Computed values

InGaZnO4 (amorphous), Zn atom (neighbours O at 1.91, 1.94 and 1.98 Å; H at 1.71 Å; nearest metal Zn at 2.87 Å; 1.71 Å from the defect) at interstitial H (charge -1; as H on metal; nearest metals Zn at 1.7 Å, In at 1.9 Å, Zn at 2.7 Å, In at 2.9 Å and Ga at 3.3 Å) by LAK ΔSCF on r2SCAN geometries (remark: not checked against measurements; a learned potential made the glass; usually not the lowest form at this charge; includes a lasting rearrangement of the glass; without the cell's charged background, about 0.2 eV higher per unit of positive charge) -> core-level Zn 2p binding-energy shift (relative to its element's mean in the defect-free film) 0.14 eV
a-Ga-Zn-O (cation ratio Ga:Zn = 1:5), Zn atom (neighbours O at 1.91, 1.91 and 1.95 Å; nearest metal Zn at 2.82 Å; 2.28 Å from the defect) at an O vacancy (charge +2; the missing O was bonded to 1 Ga and 2 Zn; nearest metals Zn at 2.3 Å, Zn at 2.6 Å, Zn at 2.7 Å, Zn at 2.7 Å and Ga at 3.1 Å) by HSE06 ΔSCF on r2SCAN geometries (remark: not checked against measurements; a learned potential made the glass; includes a lasting rearrangement of the glass; without the cell's charged background, about 0.2 eV higher per unit of positive charge) -> core-level Zn 2p binding-energy shift (relative to its element's mean in the defect-free film) 0.53 eV
a-In-Zn-O (cation ratio In:Zn = 1:3), Zn atom (neighbours O at 1.96, 2.01 and 2.03 Å; H at 1.67 Å; nearest metal Zn at 2.83 Å; 1.67 Å from the defect) at an O vacancy holding one H (charge +1; as H on metal; the missing O was bonded to 1 In and 3 Zn; nearest metals Zn at 1.9 Å, Zn at 1.9 Å, Zn at 2.5 Å, In at 2.7 Å and In at 3.3 Å) by r2SCAN ΔSCF (remark: not checked against measurements; a learned potential made the glass; the structure isn't a minimum in HSE06; without the cell's charged background, about 0.2 eV higher per unit of positive charge) -> core-level Zn 2p binding-energy shift (relative to its element's mean in the defect-free film) 0.45 eV
amorphous phase of In-Ga-Zn-O with 1:3:2 cation stoichiometry, Zn atom (neighbours O at 1.87, 1.97, 1.99 and 2.00 Å; nearest metal Zn at 3.08 Å; 2.41 Å from the defect) at interstitial H (charge +1; as a hydroxyl; nearest metals Zn at 2.4 Å, In at 2.4 Å, Zn at 2.5 Å, Zn at 2.7 Å and Zn at 2.7 Å) by LAK ΔSCF on r2SCAN geometries (remark: not checked against measurements; a learned potential made the glass; without the cell's charged background, about 0.2 eV higher per unit of positive charge) -> core-level Zn 2p binding-energy shift (relative to its element's mean in the defect-free film) -0.13 eV
amorphous phase of In-Ga-Zn-O with 2:1:2 cation stoichiometry, Zn atom (neighbours O at 1.93, 1.95 and 1.98 Å; H at 1.64 Å; nearest metal In at 2.82 Å; 1.64 Å from the defect) at interstitial H (charge -1; as H on metal; nearest metals Zn at 1.6 Å, In at 2.0 Å, Zn at 2.8 Å, Zn at 3.5 Å and Zn at 3.6 Å) by r2SCAN ΔSCF (remark: not checked against measurements; a learned potential made the glass; usually not the lowest form at this charge; without the cell's charged background, about 0.2 eV higher per unit of positive charge) -> core-level Zn 2p binding-energy shift (relative to its element's mean in the defect-free film) -0.33 eV
amorphous Al2O3 on amorphous InGa3Zn2O8, Zn atom (bonded to 3 O at 1.92 to 2.12 Å and 1 Cl at 2.36 Å; bonded to the added Cl; 0.2 Å into the amorphous InGa3Zn2O8 from the interface) at an O vacancy with added Cl (charge +1; 0.8 Å into the amorphous InGa3Zn2O8 from the interface) in a stack by PBEsol ΔSCF on HSE06 geometries (remark: atoms' shifts narrowly missed their lab check; one small model of the interface) -> core-level Zn 2p binding-energy shift (relative to the same atom without the defect) 0.64 eV, initial-state part of the Zn 2p shift (relative to the same atom without the defect) 0.77 eV, final-state (screening) part of the Zn 2p shift (relative to the same atom without the defect) -0.13 eV
amorphous phase of In-Ga-Zn-O with 1:3:6 cation stoichiometry, Zn atom (with a share of the trapped electrons; neighbours O at 1.98, 2.04 and 2.08 Å; nearest metal Zn at 2.71 Å; 1.64 Å from the defect) at an O vacancy (charge 0; the missing O was bonded to 1 In and 2 Zn; nearest metals Zn at 1.6 Å, Zn at 1.7 Å, In at 1.9 Å, Zn at 3.0 Å and Zn at 3.0 Å) by LAK ΔSCF on r2SCAN geometries (remark: not checked against measurements; a learned potential made the glass) -> core-level Zn 2p binding-energy shift (relative to its element's mean in the defect-free film) 0.30 eV
amorphous In-Zn oxide (In:Zn = 1:5), Zn atom (with a share of the trapped electrons; neighbours O at 1.91, 2.02 and 2.07 Å; nearest metal Zn at 2.58 Å; 1.79 Å from the defect) at an O vacancy (charge 0; the missing O was bonded to 1 In and 3 Zn; nearest metals Zn at 1.7 Å, Zn at 1.8 Å, Zn at 2.1 Å, In at 2.2 Å and Zn at 2.9 Å) by r2SCAN ΔSCF (remark: not checked against measurements; a learned potential made the glass; it may ionize in a larger cell) -> core-level Zn 2p binding-energy shift (relative to its element's mean in the defect-free film) -0.33 eV